Calculated properties

gas-phase reaction Mg(EtCp)2 → Mg(EtCp) + EtCp by r2SCAN-D4//PBE0-D3(BJ) (remark: not checked against measurements) -> enthalpy of bond dissociation at 298 K 314.1 kJ mol⁻¹
the gas-phase reaction VO(OtBu)3 → VO(OtBu)2 + OtBu by CCSD(T)//PBE0-D3(BJ) (remark: not checked against measurements) -> enthalpy of bond dissociation at 298 K 390.2 kJ mol⁻¹
the gas-phase reaction InCl2(NEtMe) → InCl2 + NEtMe by r2SCAN-D4//PBE0-D3(BJ) (remark: not checked against measurements) -> enthalpy of bond dissociation at 298 K 204.9 kJ mol⁻¹
gas-phase reaction CoCp(cod) → CoCp + cod, cod: 1,5-cyclooctadiene by PBE0-D3(BJ) (remark: not checked against measurements) -> enthalpy of bond dissociation at 298 K 241.3 kJ mol⁻¹, ΔS$_{rxn}$ at 298 K and 1 bar 205 J/(mol K)
gas-phase reaction Te(OEt)2 → Te(OEt) + OEt by ωB97M(2)//PBE0-D3(BJ) (remark: not checked against measurements) -> enthalpy of bond dissociation at 298 K 242.9 kJ mol⁻¹
gas-phase reaction GaMe(OMe)2 → GaMe(OMe) + OMe by ωB97M-V//PBE0-D3(BJ) (remark: not checked against measurements) -> enthalpy of bond dissociation at 298 K 370.3 kJ mol⁻¹, Gibbs free energy of reaction at 298 K and 1 bar 320 kJ mol⁻¹, Gibbs free energy of reaction at 500 K and 1 bar 284 kJ mol⁻¹, Gibbs free energy of reaction at 700 K and 1 bar 248 kJ mol⁻¹
gas-phase reaction SnMe3(NEtMe) → SnMe3 + NEtMe by PBE0-D3(BJ) (remark: not checked against measurements) -> enthalpy of bond dissociation at 298 K 249.0 kJ mol⁻¹, ΔS$_{rxn}$ at 298 K and 1 bar 190 J/(mol K)
gas-phase reaction Re(SiH3)(CO)5 → Re(CO)5 + SiH3 by PBE0-D3(BJ) (remark: not checked against measurements) -> enthalpy of bond dissociation at 298 K 275.8 kJ mol⁻¹, ΔS$_{rxn}$ at 298 K and 1 bar 166 J/(mol K)
gas-phase reaction RhCp(CO)(SMe2) → RhCp(SMe2) + CO by r2SCAN-D4//PBE0-D3(BJ) (remark: not checked against measurements; a ground state's spin is unsure) -> enthalpy of bond dissociation at 298 K 262.3 kJ mol⁻¹
the gas-phase reaction AlMe2(OSiH3) → AlMe(OSiH3) + Me by r2SCAN-D4//PBE0-D3(BJ) (remark: not checked against measurements) -> enthalpy of bond dissociation at 298 K 320.5 kJ mol⁻¹
the gas-phase reaction Zr(MeCp)(NEt2)3 → Zr(MeCp)(NEt2)2 + NEt2 by r2SCAN-D4//PBE0-D3(BJ) (remark: not checked against measurements) -> enthalpy of bond dissociation at 298 K 315.4 kJ mol⁻¹
the gas-phase reaction TaCl(OH)4 → Ta(OH)4 + Cl by ωB97M(2)//PBE0-D3(BJ) -> enthalpy of bond dissociation at 298 K 438.1 kJ mol⁻¹
gas-phase reaction Bi(NHMe)3 → Bi(NHMe)2 + NHMe by r2SCAN-D4//PBE0-D3(BJ) (remark: not checked against measurements) -> enthalpy of bond dissociation at 298 K 197.5 kJ mol⁻¹
gas-phase reaction SiEtCl3 → SiEtCl2 + Cl by ωB97M(2)//PBE0-D3(BJ) -> enthalpy of bond dissociation at 298 K 470.7 kJ mol⁻¹
gas-phase reaction Cu(guan) → Cu + guan, guan: N,N'-diisopropyl-2-dimethylamidoguanidinato by ωB97M-V//PBE0-D3(BJ) (remark: not checked against measurements) -> enthalpy of bond dissociation at 298 K 264.2 kJ mol⁻¹, Gibbs free energy of reaction at 298 K and 1 bar 223 kJ mol⁻¹, Gibbs free energy of reaction at 500 K and 1 bar 194 kJ mol⁻¹, Gibbs free energy of reaction at 700 K and 1 bar 166 kJ mol⁻¹
gas-phase reaction SnCl3(NHtBu) → SnCl3 + NHtBu by CCSD(T)//PBE0-D3(BJ) (remark: not checked against measurements) -> enthalpy of bond dissociation at 298 K 290.4 kJ mol⁻¹
gas-phase reaction Zn(vinyl)2 → Zn(vinyl) + vinyl by CCSD(T)//PBE0-D3(BJ) (remark: not checked against measurements) -> enthalpy of bond dissociation at 298 K 354.8 kJ mol⁻¹
gas-phase reaction BH3(NHMe2) → BH3 + HNMe2 by ωB97M(2)//PBE0-D3(BJ) (remark: this method missed its lab check) -> enthalpy of bond dissociation at 298 K 155.2 kJ mol⁻¹
gas-phase reaction Cr(C6H6)2 → Cr(C6H6) + C6H6 by ωB97M(2)//PBE0-D3(BJ) (remark: not checked against measurements; far from the other functionals) -> enthalpy of bond dissociation at 298 K 409.3 kJ mol⁻¹
the gas-phase reaction Ir(MeCp)(CO)2 → Ir(MeCp)(CO) + CO by ωB97M-V//PBE0-D3(BJ) (remark: not checked against measurements; a ground state's spin is unsure) -> enthalpy of bond dissociation at 298 K 270.8 kJ mol⁻¹, Gibbs free energy of reaction at 298 K and 1 bar 221 kJ mol⁻¹, Gibbs free energy of reaction at 500 K and 1 bar 186 kJ mol⁻¹, Gibbs free energy of reaction at 700 K and 1 bar 152 kJ mol⁻¹
gas-phase reaction In(dmamp) → In + dmamp, dmamp: 1-dimethylamino-2-methyl-2-propoxo by ωB97M-V//PBE0-D3(BJ) (remark: not checked against measurements; spin-orbit coupling is treated only roughly) -> enthalpy of bond dissociation at 298 K 366.9 kJ mol⁻¹, Gibbs free energy of reaction at 298 K and 1 bar 325 kJ mol⁻¹, Gibbs free energy of reaction at 500 K and 1 bar 296 kJ mol⁻¹, Gibbs free energy of reaction at 700 K and 1 bar 266 kJ mol⁻¹
gas-phase reaction RuBr → Ru + Br by r2SCAN-D4//PBE0-D3(BJ) (remark: not checked against measurements; spin-orbit coupling is treated only roughly) -> enthalpy of bond dissociation at 298 K 307.2 kJ mol⁻¹
gas-phase reaction ZnH(NH2) → Zn(NH2) + H by PBE0-D3(BJ) -> enthalpy of bond dissociation at 298 K 326.6 kJ mol⁻¹, ΔS$_{rxn}$ at 298 K and 1 bar 113 J/(mol K)
gas-phase reaction BCl2(NHMe) → BCl2 + NHMe by PBE0-D3(BJ) (remark: not checked against measurements) -> enthalpy of bond dissociation at 298 K 531.2 kJ mol⁻¹, ΔS$_{rxn}$ at 298 K and 1 bar 181 J/(mol K)
the gas-phase reaction AlMe2(OSiMe3) → AlMe2 + OSiMe3 by ωB97M(2)//PBE0-D3(BJ) (remark: not checked against measurements) -> enthalpy of bond dissociation at 298 K 573.9 kJ mol⁻¹
the gas-phase reaction SnMe2(OH)2 → SnMe(OH)2 + Me by r2SCAN-D4//PBE0-D3(BJ) -> enthalpy of bond dissociation at 298 K 253.7 kJ mol⁻¹
gas-phase reaction In(NH2)(NMe2)2 → In(NMe2)2 + NH2 by r2SCAN-D4//PBE0-D3(BJ) (remark: not checked against measurements) -> enthalpy of bond dissociation at 298 K 249.0 kJ mol⁻¹
gas-phase reaction W(C6H6)(CO)3 → W(CO)3 + C6H6 by PBE0-D3(BJ) (remark: not checked against measurements) -> enthalpy of bond dissociation at 298 K 317.2 kJ mol⁻¹, ΔS$_{rxn}$ at 298 K and 1 bar 167 J/(mol K)
gas-phase reaction TeMe(NHMe) → TeMe + NHMe by ωB97M(2)//PBE0-D3(BJ) (remark: not checked against measurements; spin-orbit coupling is treated only roughly) -> enthalpy of bond dissociation at 298 K 199.7 kJ mol⁻¹
gas-phase reaction InCpMe2 → InCpMe + Me by ωB97M-V//PBE0-D3(BJ) in PySCF (remark: not checked against measurements) -> enthalpy of bond dissociation at 298 K 252.5 kJ mol⁻¹
the gas-phase reaction GaHCl2 → GaCl2 + H by r2SCAN-D4//PBE0-D3(BJ) (remark: not checked against measurements) -> enthalpy of bond dissociation at 298 K 314.1 kJ mol⁻¹
gas-phase reaction In(NEt2)3 → In(NEt2)2 + NEt2 by ωB97M-V//PBE0-D3(BJ) (remark: not checked against measurements) -> enthalpy of bond dissociation at 298 K 236.2 kJ mol⁻¹, Gibbs free energy of reaction at 298 K and 1 bar 173 kJ mol⁻¹, Gibbs free energy of reaction at 500 K and 1 bar 129 kJ mol⁻¹, Gibbs free energy of reaction at 700 K and 1 bar 85 kJ mol⁻¹